{"formula": "La3YBi4", "sg": "Cmmm", "xc": "HSE", "minimum optical phonon frequency ω_min at the Γ point (imaginary modes negative) [cm⁻¹]": 48.19}
{"formula": "TaNbRu4Ni2", "sg": "I4/mmm", "xc": "r²SCAN", "unit-cell parameter a [Å]": 5.424, "unit cell dimension c [Å]": 7.447, "volumetric mass density [g/cc]": 12.06, "mean nearest-neighbour distance [Å]": 2.673}
{"formula": "TaTiSi2", "sg": "Amm2", "case": "on the lattice of ZrTiSi2", "xc": "r2SCAN+SOC", "electronic DOS in a window of about ±0.2 eV centered on the Fermi energy [states/eV per atom]": 0.624, "avg. Fermi velocity vF [10⁵ m/s]": 3.634}
{"formula": "TaCo", "sg": "Pm-3m", "xc": "optB86b-vdW", "remark": "not the ground state", "electronic DOS in a window of about ±0.2 eV centered on the Fermi energy [states/eV per atom]": 1.129, "avg. Fermi velocity vF [10⁵ m/s]": 2.632, "degree of spin polarisation around EF [%]": -7.69, "maximum local spin moment [μ_B]": 1.359}
{"formula": "TlSbF4", "sg": "C2", "case": "+2% biaxial strain in the (001) plane", "xc": "revTPSS", "theoretical smallest valence-to-conduction band gap at the same k-point [eV]": 4.388}
{"formula": "BAl6P6As", "sg": "R3m", "xc": "LDA", "remark": "doubtful: it includes the strain energy of another functional's geometry", "formation energy from the elements [eV per atom]": -0.4}
{"formula": "CaMgSi2P4", "sg": "I-4", "xc": "GGA-PBEsol", "remark": "doubtful", "CBM effective mass [m_0]": 0.29}
{"formula": "MgBeZn4Te6", "sg": "P3m1", "xc": "PET-OMat-S (machine-learned potential)", "V/N [Å3/atom]": 29}
{"formula": "CdSiBr6", "sg": "R-3", "xc": "GGA-PBEsol", "minimum optical phonon frequency ω_min at the Γ point (imaginary modes negative) [cm⁻¹]": 47.57}
{"formula": "HfGe2Si3N8", "sg": "R-3m", "xc": "r²SCAN", "remark": "doubtful: two programs disagree under PBEsol", "κph ∥ c at 300 K [W m⁻¹ K⁻¹]": 14.92, "isotopically pure lattice thermal conductivity κ_pure at 300 K, averaged over x, y and z [W m⁻¹ K⁻¹]": 13.17}
{"formula": "CrTiSi3C5", "sg": "P3m1", "xc": "HISS", "magnetic moment per atom [μB/atom]": 0.2}
{"formula": "HfAlC2", "sg": "P4/mmm", "case": "+1.2% uniaxial strain along [001]", "xc": "HISS", "V/N [Å3/atom]": 11}
{"formula": "Cr2Tl", "sg": "I4/mmm", "xc": "HSE", "formation energy from the elements [eV per atom]": 1.3}
{"formula": "Sn5SSe3Te", "sg": "R3m", "case": "-0.75% [0001] uniaxial strain", "xc": "LDA", "E(ε) − E(0) [meV atom⁻¹]": 0.200, "uniaxial tensile stress (negative in compression) [GPa]": -0.326}
{"formula": "Ruddlesden-Popper Ba2SnO4", "case": "uniaxial strain ∥ [001]: +1%, transverse dimensions constant", "xc": "PET-OMAD-S (machine-learned potential)", "E(ε) − E(0) [meV atom⁻¹]": 0.918, "uniaxial tensile stress (negative in compression) [GPa]": 1.787}
{"formula": "Tl2MgF4", "sg": "I4/mmm", "xc": "LDA", "mh* (harmonic average over directions) [m_0]": 0.839}